Simulation summary

compound	space group	case	theory	ΔEf [eV]
Sc5Co2As	Fmmm	neutral Co vacancy, 32-atom cell, from the pure elements	r2SCAN+rVV10	0.79
TiPd₃	No. 139	Va_Pd⁰ defect (site 2 of 2), 32-atom cell, Pd-rich	r2SCAN	2.08
MgGa2HfO6	R3	neutral Mg-on-Ga antisite (site 1 of 2), 40-atom cell, from the pure elements	r2SCAN	0.39
ordered Ge₀.₅Si₀.₅O₂	No. 113	Va_Si⁰ defect, 24-atom cell, from the pure elements	r2SCAN	15.24